BaO<sub>6</sub>Sr<sub>2</sub>Te (P2<sub>1</sub>/c) by r2SCAN meta-GGA => E<sub>f</sub> -2.55 eV per atom
Yb3SbN (Pm-3m) by r2SCAN+rVV10 => ρ 10.24 g/cm³, signed distance to the hull of all other phases (positive above) -21 meV atom⁻¹, atomization energy per atom 4.24 eV per atom, density of states at the Fermi level 0.83 per eV per atom